Q: What does DFT-PBEsol give for the (11-20) surface of Ba<sub>2</sub>Ga<sub>3</sub>Si (barium gallium silicide) [P-6m2, hexagonal] (slab thickness = 4.3 Å)?
A: The electron work function is 3.02 eV.

Q: What does HSE12s give for the intermetallic MnPt<sub>3</sub>Cu (001) surface [Cmcm, orthorhombic] (slab thickness = 7.7 Å) (remark: not the ground state)?
A: The electron work function is 4.81 eV.

Task: estimate the DFT-PBEsol result for the (11-20) surface of NiCu3 [R-3m] (3.7 Å film).
Answer: electron work function 4.58 eV

Q: What does DFT (r2SCAN) give for the (100) surface of HfCoSi3 [Cmmm] (3.8 Å film)?
A: The electron work function is 4.73 eV.

Task: estimate the DFT (r2SCAN) result for a (010) slab of intermetallic PdZn<sub>5</sub> (~12 Å thick, outermost Zn replaced by Cd).
Answer: electron work function 3.86 eV

Q: What does hybrid DFT (HSE06) give for a hexagonal Cu4LaSc(10-10) slab [No. 191] (7.3 Å slab)?
A: The electron work function is 3.71 eV.

Task: estimate the r2SCAN+SOC result for the intermetallic Nb<sub>5</sub>Mo<sub>4</sub> (10-10) surface [P-3m1, trigonal] (slab thickness = 7.8 Å).
Answer: electron work function 3.79 eV

Q: What does r2SCAN+D3(BJ) give for a sheet of TiMoSe4 [Cm] (1 layer)?
A: The electron work function is 5.82 eV.

Task: estimate the DFT-PBEsol result for the NiAs-type NbS (10-10) surface (slab thickness = 11.3 Å).
Answer: electron work function 4.19 eV

Q: What does hybrid DFT (HSE06) give for a (1 0 0)-oriented ThCr2Si2-type Fe<sub>2</sub>Ge<sub>2</sub>Tb surface (4.0 Å film) (remark: doubtful)?
A: The electron work function is 4.34 eV.

Task: estimate the vdW-DF-cx result for the (010) surface of TaMoSi (tantalum molybdenum silicide) [Ima2, orthorhombic] (slab thickness = 12.0 Å).
Answer: electron work function 3.68 eV

Q: What does DFT-PBEsol give for the (010) surface of La6CuSe5 [C2/m] (6.4 Å film)?
A: The electron work function is 2.86 eV.

Task: estimate the hybrid DFT (HSE06) result for the (11-20) surface of Cr2C [R-3m] (5.5 Å film).
Answer: electron work function 4.10 eV

In the lab, CuO (C2/c) shows a work function of 5.34 eV (photoelectric threshold of semiconductor, surface possibly not fully clean).
Task: estimate the DFT (r2SCAN) result for the (100) surface of CuO (copper oxide) [I4/m, tetragonal] (slab thickness = 6.8 Å).
Answer: electron work function 4.72 eV

Task: estimate the DFT (LDA) result for the intermetallic CoAl<sub>3</sub> (100) surface [P4<sub>2</sub>/mnm, tetragonal] (slab thickness = 6.2 Å).
Answer: electron work function 4.48 eV

Task: estimate the DFT (r2SCAN) result for the (10-10) surface of Hf<sub>3</sub>PtAl<sub>3</sub>Ge<sub>2</sub> (hafnium platinum aluminum germanide) [P-62m, hexagonal] (slab thickness = 11.7 Å).
Answer: electron work function 3.70 eV